Computed values

HSE06 (relaxed in HSE06) run on substitutional fluorine impurity (F_O) in low-density (4.75 g cm⁻³) amorphous InGaZnO4, Fermi energy at the conduction band edge, ½F2 and ½O2 reference states, O site formerly bound to Ga (1.83 Å), Zn (2.00 Å), In (2.06 Å) (remark: a learned potential made the glass; not checked against measurements; one site in one model) finished: formation energy (charge +1) = -0.19 eV
RPBE//rev-vdW-DF2 run on CH3CCHC(C)O/Mo(321) (remark: the same calculation in rev-vdW-DF2 missed its lab check) finished: formation energy (against CH4(g), H2O(g) and H2(g)) = 5.29 eV
r2SCAN+rVV10//rev-vdW-DF2 run on CC(O)O adsorbed on Ru(0001) (remark: the same calculation in rev-vdW-DF2 missed its lab check) finished: formation energy (against CH4(g), H2O(g) and H2(g)) = 3.22 eV
optB88-vdW//rev-vdW-DF2 run on Rh(CH2CHCHCH)Cp adsorbed on Rh(111) (remark: the same calculation in rev-vdW-DF2 missed its lab check) finished: formation energy (against Rh(s), CH4(g) and H2(g)) = 7.94 eV